First-principles data

At the r2SCAN+rVV10 level, cubic antiperovskite Rb3AuO shows an average Bader volume per Rb atom of 29.3 Å3, an average Bader volume per Au atom of 53.7 Å3 and an average Bader volume per O atom of 20.4 Å3.
At the r2SCAN+U level, NiPu2O8 [C2/m] shows an average Bader volume per Ni atom of 8.7 Å3, an average Bader volume per Pu atom of 13.7 Å3 and an average Bader volume per O atom of 12.6 Å3.
At the r2SCAN+U level, F6 Mn2 Ra1 [#162] shows an average Bader volume per Ra atom of 30.9 Å3, an average Bader volume per Mn atom of 10.0 Å3 and an average Bader volume per F atom of 17.0 Å3.
At the r2SCAN level, Ce2 Fe2 O3 S2 [#139] shows an average Bader volume per Ce atom of 17.7 Å3, an average Bader volume per Fe atom of 10.2 Å3, an average Bader volume per O atom of 12.0 Å3 and an average Bader volume per S atom of 23.4 Å3.
According to r2SCAN+rVV10, Ba2SnS4 [P21/c] has an average Bader volume per Ba atom of 27.2 Å3, an average Bader volume per Sn atom of 17.8 Å3 and an average Bader volume per S atom of 32.1 Å3.
According to r2SCAN+rVV10, C13H10Cl2N2PdS [#2] has an average Bader volume per N atom of 11.5 Å3, an average Bader volume per H atom of 6.5 Å3, an average Bader volume per Pd atom of 20.8 Å3, an average Bader volume per C atom of 10.2 Å3, an average Bader volume per S atom of 20.0 Å3 and an average Bader volume per Cl atom of 31.6 Å3.
At the r2SCAN+rVV10 level, Ba7 S1 Se5 [#63] shows an average Bader volume per Ba atom of 31.2 Å3, an average Bader volume per Se atom of 42.2 Å3 and an average Bader volume per S atom of 44.3 Å3.
At the r2SCAN+rVV10 level, La6 P5 Se1 [#12] shows an average Bader volume per La atom of 22.5 Å3, an average Bader volume per P atom of 32.9 Å3 and an average Bader volume per Se atom of 33.1 Å3.
According to r2SCAN, AlB2-type LuB2 [P6/mmm] has an average Bader volume per Lu atom of 12.4 Å3 and an average Bader volume per B atom of 10.5 Å3.
At the r2SCAN level, Ag2 Bi2 Pd5 [#12] shows an average Bader volume per Pd atom of 17.3 Å3, an average Bader volume per Ag atom of 17.3 Å3 and an average Bader volume per Bi atom of 21.5 Å3.
At the r2SCAN level, Ba3 Pd2 Zn3 [#63] shows an average Bader volume per Ba atom of 30.1 Å3, an average Bader volume per Pd atom of 27.5 Å3 and an average Bader volume per Zn atom of 25.2 Å3.
According to r2SCAN, Er2 O5 S2 Ti2 [#139] has an average Bader volume per Er atom of 12.9 Å3, an average Bader volume per Ti atom of 7.3 Å3, an average Bader volume per O atom of 14.3 Å3 and an average Bader volume per S atom of 22.9 Å3.
At the r2SCAN level, Zn4 Zr1 [#225] shows an average Bader volume per Zr atom of 15.3 Å3 and an average Bader volume per Zn atom of 15.6 Å3.
At the r2SCAN+rVV10 level, C4H6O3 [#14] shows an average Bader volume per C atom of 7.9 Å3, an average Bader volume per H atom of 4.5 Å3 and an average Bader volume per O atom of 16.3 Å3.
At the r2SCAN level, In3 Pd4 Sn1 [#229] shows an average Bader volume per Pd atom of 18.4 Å3, an average Bader volume per In atom of 16.5 Å3 and an average Bader volume per Sn atom of 18.1 Å3.
According to r2SCAN+rVV10, Ag2 Ca2 S6 U1 [#12] has an average Bader volume per Ag atom of 19.9 Å3, an average Bader volume per Ca atom of 13.3 Å3, an average Bader volume per U atom of 17.2 Å3 and an average Bader volume per S atom of 29.3 Å3.
According to r2SCAN, Ag1 Sc4 Zn3 [#123] has an average Bader volume per Sc atom of 12.3 Å3, an average Bader volume per Ag atom of 27.4 Å3 and an average Bader volume per Zn atom of 24.7 Å3.
At the r2SCAN level, Au1 In2 Sc1 [#139] shows an average Bader volume per Sc atom of 12.1 Å3, an average Bader volume per Au atom of 24.2 Å3 and an average Bader volume per In atom of 23.9 Å3.
At the r2SCAN level, Cr3 Ir3 Rh2 [#71] shows an average Bader volume per Cr atom of 9.5 Å3, an average Bader volume per Rh atom of 14.4 Å3 and an average Bader volume per Ir atom of 17.3 Å3.
At the r2SCAN level, Cu1 In1 P1 Pd4 [#123] shows an average Bader volume per Pd atom of 16.5 Å3, an average Bader volume per Cu atom of 12.6 Å3, an average Bader volume per In atom of 15.2 Å3 and an average Bader volume per P atom of 12.8 Å3.
According to r2SCAN+rVV10, C11H19ClN2Pd [#2] has an average Bader volume per N atom of 10.9 Å3, an average Bader volume per H atom of 6.3 Å3, an average Bader volume per Pd atom of 19.5 Å3, an average Bader volume per C atom of 9.5 Å3 and an average Bader volume per Cl atom of 31.9 Å3.
According to r2SCAN, Ba2YPdO6 [Fm-3m] has an average Bader volume per Ba atom of 22.5 Å3, an average Bader volume per Y atom of 11.6 Å3, an average Bader volume per Pd atom of 10.1 Å3 and an average Bader volume per O atom of 13.1 Å3.
At the r2SCAN+rVV10 level, Mg3 Sn1 Te4 [#121] shows an average Bader volume per Mg atom of 7.7 Å3, an average Bader volume per Sn atom of 33.5 Å3 and an average Bader volume per Te atom of 58.0 Å3.
According to r2SCAN, Fe1 Nb1 Pt1 Rh1 [#47] has an average Bader volume per Nb atom of 12.3 Å3, an average Bader volume per Fe atom of 11.2 Å3, an average Bader volume per Rh atom of 16.0 Å3 and an average Bader volume per Pt atom of 18.6 Å3.
According to r2SCAN, Al1 Mg4 Sr1 [#51] has an average Bader volume per Sr atom of 23.6 Å3, an average Bader volume per Mg atom of 18.9 Å3 and an average Bader volume per Al atom of 59.4 Å3.
According to r2SCAN, Al1 Ca1 Sn1 [#62] has an average Bader volume per Ca atom of 15.2 Å3, an average Bader volume per Al atom of 20.4 Å3 and an average Bader volume per Sn atom of 39.5 Å3.
At the r2SCAN+U+rVV10 level, Br8 Fe2 Na1 Rb1 [#12] shows an average Bader volume per Rb atom of 30.4 Å3, an average Bader volume per Na atom of 9.6 Å3, an average Bader volume per Fe atom of 12.4 Å3 and an average Bader volume per Br atom of 40.8 Å3.
At the r2SCAN level, MnRh4CuAl2 [P4/mmm] shows an average Bader volume per Mn atom of 9.8 Å3, an average Bader volume per Rh atom of 18.7 Å3, an average Bader volume per Cu atom of 10.5 Å3 and an average Bader volume per Al atom of 5.5 Å3.
According to r2SCAN, F13 Hf2 K5 [#12] has an average Bader volume per K atom of 19.1 Å3, an average Bader volume per Hf atom of 9.7 Å3 and an average Bader volume per F atom of 15.9 Å3.
At the r2SCAN level, Ag3 F6 Ge1 [#58] shows an average Bader volume per Ag atom of 19.0 Å3, an average Bader volume per Ge atom of 5.5 Å3 and an average Bader volume per F atom of 12.4 Å3.
At the r2SCAN+rVV10 level, Bi(HSeO3)(SeO3) [Cc] shows an average Bader volume per Bi atom of 18.8 Å3, an average Bader volume per H atom of 1.5 Å3, an average Bader volume per Se atom of 16.0 Å3 and an average Bader volume per O atom of 14.8 Å3.
According to r2SCAN+U+rVV10, K2CeCuCl8 [P-1] has an average Bader volume per K atom of 20.7 Å3, an average Bader volume per Ce atom of 17.7 Å3, an average Bader volume per Cu atom of 11.7 Å3 and an average Bader volume per Cl atom of 32.2 Å3.